First-principles data

WC (tungsten carbide) (No. 187), isolated 1.28 nm thick (0001) slab, 9 atomic layers, both faces W-terminated, with 6.8 Cl atoms/nm² adsorbed in an ordered layer on the top face by DFT (r2SCAN) -> Cl height above the topmost atom of the film 1.78 Å, minimum distance between adsorbed Cl and its nearest W neighbor 2.48 Å
W (tungsten) (No. 229), isolated 1.12 nm thick (110) slab, 5 atomic layers, with 7 Cl atoms/nm² adsorbed in an ordered layer on the top face by DFT (r2SCAN) -> Cl height above the topmost atom of the film 1.89 Å, minimum distance between adsorbed Cl and its nearest W neighbor 2.46 Å